1. cyclo[C(CHCH)CH(O)CHCHCH](ads) + O(ads) → cyclo[C(CHC)CH(O)CHCHCH](ads) + OH(ads) on Rh(100): rev-vdW-DF2 carbon-hydrogen distance in the activated complex (bond being broken) 1.37 Å, H···O distance in the TS geometry (bond making) 1.28 Å, imaginary frequency of the transition state (magnitude, rigid slab) 1551 1/cm, net Bader charge of the adsorbate at the transition state -1.38 e, ΔZPE‡ (forward) -0.12 eV
2. reaction Sc(acac)3* → Sc(CH3C(O)CHC(CH2)O)(acac)2* + H* on Al/Sc-terminated Al3Sc(111) precovered with 6.9 H per nm², 2.03 nm² cell, acac: acetylacetonate: rev-vdW-DF2 (remark: the search may have missed a lower arrangement of the layer) carbon-hydrogen distance in the activated complex (bond being broken) 1.54 Å, imaginary frequency of the transition state (magnitude, rigid slab) 994 1/cm, net Bader charge of the adsorbate at the transition state -3.83 e, ΔZPE‡ (forward) -0.16 eV
3. CH₃O(ads) → HCHO(ads) + H(ads) on the Ir(100) surface: rev-vdW-DF2 carbon-hydrogen distance in the activated complex (bond being broken) 1.44 Å, imaginary frequency of the transition state (magnitude, rigid slab) 692 1/cm, net Bader charge of the adsorbate at the transition state -0.31 e, ΔZPE‡ (forward) -0.17 eV
4. surface decomposition of CH₂CHNCH* to CHCHNCH* + H* on the Al termination of NiAl(100): rev-vdW-DF2 carbon-hydrogen distance in the activated complex (bond being broken) 1.55 Å, imaginary frequency of the transition state (magnitude, rigid slab) 1059 1/cm, net Bader charge of the adsorbate at the transition state -3.16 e, ΔZPE‡ (forward) -0.23 eV
5. surface decomposition of CH₃NCH₂* to CH₂NCH₂* + H* on the Al termination of Ni₂Al₃(101̄1): rev-vdW-DF2 carbon-hydrogen distance in the activated complex (bond being broken) 1.70 Å, imaginary frequency of the transition state (magnitude, rigid slab) 447 1/cm, net Bader charge of the adsorbate at the transition state -1.57 e, ΔZPE‡ (forward) -0.14 eV
6. the reaction C2H2* → CHC* + H* on Al/Cu-terminated θ-CuAl2(101): rev-vdW-DF2 carbon-hydrogen distance in the activated complex (bond being broken) 1.89 Å, imaginary frequency of the transition state (magnitude, rigid slab) 724 1/cm, net Bader charge of the adsorbate at the transition state -1.83 e, ΔZPE‡ (forward) -0.20 eV
7. reaction MoH2Cp2* → MoH2(cyclo[CCHCHCHCH])(Cp)* + H* on Mo(321) precovered with 10.8 H per nm², 1.67 nm² cell: rev-vdW-DF2 carbon-hydrogen distance in the activated complex (bond being broken) 1.60 Å, imaginary frequency of the transition state (magnitude, rigid slab) 732 1/cm, net Bader charge of the adsorbate at the transition state -1.75 e, ΔZPE‡ (forward) -0.20 eV
8. (CH₃)₂NNH₂* → CH₃N(CH₂)NH₂* + H* on Ru(0001) precovered with 11.8 F/nm², 1.02 nm² cell: rev-vdW-DF2 (remark: the barrier may be too high, as the path starts above the reactants' lowest state) carbon-hydrogen distance in the activated complex (bond being broken) 1.55 Å, imaginary frequency of the transition state (magnitude, rigid slab) 812 1/cm, net Bader charge of the adsorbate at the transition state 0.45 e, ΔZPE‡ (forward) -0.11 eV
9. the reaction CH3C* → CH2C* + H* on Al/Cu-terminated η2-CuAl(001) (axes b < c < a): rev-vdW-DF2 carbon-hydrogen distance in the activated complex (bond being broken) 1.83 Å, imaginary frequency of the transition state (magnitude, rigid slab) 628 1/cm, net Bader charge of the adsorbate at the transition state -1.90 e, ΔZPE‡ (forward) -0.15 eV
10. the reaction Hf(CH3O)(MeCp)2(CH3)* → Hf(cyclo[C(CH2)CHCHCHCH])(CH3O)(MeCp)(CH3)* + H* on Hf/N-terminated HfN(100): rev-vdW-DF2 carbon-hydrogen distance in the activated complex (bond being broken) 1.65 Å, imaginary frequency of the transition state (magnitude, rigid slab) 1078 1/cm, net Bader charge of the adsorbate at the transition state -1.23 e, ΔZPE‡ (forward) -0.16 eV
11. reaction Ni(dmap)2* → Ni(CH3N(CH3)CHCH(CH3)O)(dmap)* + H* on Ni/Si-terminated NiSi(111) precovered with 5.2 Cl per nm², 1.54 nm² cell, dmap: 1-dimethylamino-2-propoxide: rev-vdW-DF2 (remark: the layer rearranges into a higher form than its reference, and a lower one may exist; the search may have missed a lower arrangement of the layer) carbon-hydrogen distance in the activated complex (bond being broken) 1.87 Å, imaginary frequency of the transition state (magnitude, rigid slab) 236 1/cm, net Bader charge of the adsorbate at the transition state -1.38 e, ΔZPE‡ (forward) -0.15 eV
12. the reaction Co(acac)2* → Co(CH3C(O)CHC(CH2)O)(acac)* + H* on Si-terminated CoSi2(111) precovered with 4.7 I per nm², 1.49 nm² cell, acac: acetylacetonate: rev-vdW-DF2 (remark: the layer rearranges into a higher form than its reference, and a lower one may exist) carbon-hydrogen distance in the activated complex (bond being broken) 1.57 Å, imaginary frequency of the transition state (magnitude, rigid slab) 1004 1/cm, net Bader charge of the adsorbate at the transition state -1.42 e, ΔZPE‡ (forward) -0.18 eV